DFT results

formula & case & method & remark & result \\
\hline
reaction MoCp(CO)2(NO)* + H* → Mo(CO)2(NO)* + CpH* on Mo(321) & - & r²SCAN+rVV10//rev-vdW-DF2 & the same calculation in rev-vdW-DF2 missed its lab check; only an estimate, as no saddle converged; further bonds break past the saddle & activation barrier from the separately adsorbed reactants 1.37 eV \\
a-Al2O3-coated a-In3GaZn2O8 & O atom (bonded to 2 Al at 1.75 to 1.77 Å and 1 Ga at 2.17 Å; 4.9 Å from the defect's centre; 1.8 Å into the amorphous Al2O3 from the interface) at an O vacancy (charge 0; 2.8 Å into the amorphous In3GaZn2O8 from the interface) in a stack & HSE06 & one small model of the interface; includes a wider rearrangement of the stack & intrinsic-atomic-orbital (IAO) charge of O (ground state) -0.89 e \\
ZnMe2 adsorbed on hydroxylated α-Al2O3(0001), with 15.3 bridging OH per nm² & molecularly adsorbed at 0.73 per nm² & ωB97M-V//r²SCAN+rVV10 & not checked against measurements & adsorption energy (negative if bound) -0.78 eV \\
(2×2)-O_hcp/Ru(0001) at θ_O = 0.25 & C atom (bonded to 3 H and C; one of 3 alike) of intact adsorbed tBuCOOH, adsorbed at an areal density of 0.99/nm² & r²SCAN on r²SCAN+rVV10 geometries & the hole is probably overscreened in this small cell; a charge-transfer final state, so the main line may lie higher & Bader charge of C (with the core hole, counting its charge) -1.13 e; adsorbate's gain of Bader electrons with the core hole (which overstates the charge transfer) 0.46 \\
single Sn atom adsorbed on a suspended 2H-WS2 monolayer & - & rev-vdW-DF2 & not checked against measurements & binding energy of the free neutral atom to the sheet (positive if bound) 1.04 eV \\
rearranged form of hydroxylated hexagonal La2O3(0001), with OH, after replacing 10.0 OH per nm² by Cl & reaction OH(surface) + HCl(g) → Cl(surface) + H2O(g), 1.20 nm² cell & HSE06//r²SCAN+rVV10 & not checked against measurements; a rebuilt layer, which a real surface needn't reach & mean reaction energy (from zero up to this coverage) -0.79 eV; mean reaction energy (from 7.5 per nm² up to this coverage) -0.96 eV \\
GaN & V_Ga–Sn_Ga complex, charge -1, spin 1/2, about C1 symmetry, nucleus: N with 4 Ga at 1.94 to 1.96 Å, 2.97 Å from the atom with the most spin, the lower in isotropic coupling's size of 2 such & r²SCAN on HSE06 geometries & - & quadrupole coupling eQVzz/h of ¹⁴N 0.06 MHz; net spin on the atom (in its Voronoi cell) 0.037 electrons \\
gaseous ZrMeCl & name: chloro(methyl)zirconium & B2GP-PLYP-D3(BJ)//ωB97X-D3(BJ) & not checked against measurements; a ground state's spin is unsure; spin-contaminated & vertical electron affinity 0.82 eV; adiabatic electron affinity 1.00 eV \\